formula	space group	theory	remark	result	experiment
TlY2RbS4	P-6m2, No. 187	PET-OMAD-S (machine-learned potential)	-	elastic stiffness c44 25.06 GPa; VRH Poisson's ratio 0.263; longitudinal sound velocity v_l (polycrystalline) 4.128 km/s; S-wave velocity of the polycrystalline material 2.340 km/s; Θ_D (elastic) 262.6 K	-
Al7N2P4As	R3m, No. 160	PBEsol	-	elastic stiffness c44 39.64 GPa; VRH Poisson's ratio 0.309; Vickers hardness (empirical model) 6.318 GPa; longitudinal sound velocity v_l (polycrystalline) 7.368 km/s; S-wave velocity of the polycrystalline material 3.873 km/s; Θ_D (elastic) 495.0 K	-
Al2In3P2As3	R3m, No. 160	PET-OMat-S+D3(BJ) (machine-learned potential)	-	elastic stiffness c44 27.81 GPa; VRH Poisson's ratio 0.289; Vickers hardness (empirical model) 4.784 GPa; longitudinal sound velocity v_l (polycrystalline) 4.842 km/s; S-wave velocity of the polycrystalline material 2.636 km/s; Θ_D (elastic) 299.6 K	-
Fe6BGe2	P-62m, No. 189	MACE-MPA-0 (machine-learned potential)	-	elastic stiffness c44 102.0 GPa; VRH Poisson's ratio 0.310; longitudinal sound velocity v_l (polycrystalline) 5.530 km/s; S-wave velocity of the polycrystalline material 2.899 km/s; Θ_D (elastic) 431.4 K	-
Zn2Hg5Se7	I-4m2, No. 119	Stillinger-Weber (force field)	-	elastic stiffness c44 22.77 GPa; VRH Poisson's ratio 0.335; longitudinal sound velocity v_l (polycrystalline) 3.306 km/s; S-wave velocity of the polycrystalline material 1.646 km/s; Θ_D (elastic) 184.4 K	-
CrVZr2	R-3m, No. 166	r²SCAN	doubtful	elastic stiffness c44 41.93 GPa; largest normal-mode wavenumber at the simulation cell's Brillouin-zone center 205.1 1/cm; VRH Poisson's ratio 0.297; longitudinal sound velocity v_l (polycrystalline) 4.900 km/s; S-wave velocity of the polycrystalline material 2.632 km/s; Θ_D (elastic) 328.0 K	-
RbCdIrCl6	P312	HISS	-	elastic stiffness c44 6.78 GPa; VRH Poisson's ratio 0.311; longitudinal sound velocity v_l (polycrystalline) 2.832 km/s; S-wave velocity of the polycrystalline material 1.483 km/s; Θ_D (elastic) 159.1 K	-
Os3Ti2P2	R3m, No. 160	PET-OMat-S (machine-learned potential)	-	elastic stiffness c44 59.11 GPa; VRH Poisson's ratio 0.358; longitudinal sound velocity v_l (polycrystalline) 5.087 km/s; S-wave velocity of the polycrystalline material 2.389 km/s; Θ_D (elastic) 325.9 K	-
Zn2AuMg	I4/mmm, No. 139	PET-MAD-S 1.6 (machine-learned potential)	-	elastic stiffness c44 28.21 GPa; VRH Poisson's ratio 0.368; longitudinal sound velocity v_l (polycrystalline) 3.465 km/s; S-wave velocity of the polycrystalline material 1.585 km/s; Θ_D (elastic) 212.0 K	-
Al2GaIn3Sb6	P3m1, No. 156	PBEsol	-	elastic stiffness c44 18.95 GPa; VRH Poisson's ratio 0.287; Vickers hardness (empirical model) 3.484 GPa; longitudinal sound velocity v_l (polycrystalline) 3.847 km/s; S-wave velocity of the polycrystalline material 2.101 km/s; Θ_D (elastic) 220.3 K	-
Ga3Sc2La	P4/mmm, No. 123	PET-OMAD-S (machine-learned potential)	-	elastic stiffness c44 58.08 GPa; VRH Poisson's ratio 0.325	-
Cu2GaAsSe4	I-42m	PET-OMat-S (machine-learned potential)	doubtful: the cell is unstable against strain in DFT	elastic stiffness c44 2.58 GPa; VRH Poisson's ratio 0.452; longitudinal sound velocity v_l (polycrystalline) 3.582 km/s; S-wave velocity of the polycrystalline material 1.059 km/s; Θ_D (elastic) 125.0 K	-
In3AlPSb3	P3m1	PET-MAD-S 1.6 (machine-learned potential)	-	elastic stiffness c44 19.51 GPa; VRH Poisson's ratio 0.303; Vickers hardness (empirical model) 3.380 GPa; longitudinal sound velocity v_l (polycrystalline) 3.926 km/s; S-wave velocity of the polycrystalline material 2.089 km/s; Θ_D (elastic) 221.1 K	-
Sr2PCl	R-3m, No. 166	PET-OMat-S (machine-learned potential)	-	elastic stiffness c44 13.99 GPa; VRH Poisson's ratio 0.252; longitudinal sound velocity v_l (polycrystalline) 4.018 km/s; S-wave velocity of the polycrystalline material 2.314 km/s; Θ_D (elastic) 244.6 K	-
GaP	P42/mnm, No. 136	PET-OMAD-S (machine-learned potential)	-	elastic stiffness c44 36.77 GPa; VRH Poisson's ratio 0.296; Vickers hardness (empirical model) 5.255 GPa; longitudinal sound velocity v_l (polycrystalline) 5.511 km/s; S-wave velocity of the polycrystalline material 2.969 km/s; Θ_D (elastic) 356.7 K	GaP (F-43m): Poisson's ratio = 0.305 (298 K), longitudinal speed of sound = 6.32 km/s (298 K), transverse speed of sound = 3.75 km/s, Debye temperature = 446 K (300 K); GaP (sphalerite, F-43m): Vickers hardness = 940 kgf/mm², or 9.22 GPa (50 g load, square pyramid)
TiRuCuSn	I-4m2	PET-OMAD-S (machine-learned potential)	-	elastic stiffness c44 54.02 GPa; VRH Poisson's ratio 0.395; longitudinal sound velocity v_l (polycrystalline) 4.881 km/s; S-wave velocity of the polycrystalline material 2.034 km/s; Θ_D (elastic) 277.8 K	-